* gaseous AlF: ωB97M-V//PBE0-D3(BJ) ground-state spin multiplicity (2S+1) 1